{"formula": "hydroxylated monoclinic HfO2(-111), with 2.3 terminal OH and 2.3 bridging OH per nm²", "case": "surface Hf atom (bonded to 6 O, and to Cl of the adsorbate; 1.8 Å below the adsorbate-free surface's top heavy atom; one of 3 alike) beside the adsorbed product of the step O-H* + MoCl5 → O-MoCl4* + HCl, coverage 0.76 per nm²", "xc": "HSE06 ΔSCF on r2SCAN+rVV10 geometries", "remark": "its lab check passed, but had no case like this; the product may have lower forms; less sure for a transition metal in a compound", "ΔEB(Hf 4f7/2) relative to the substrate line [eV]": 0.31}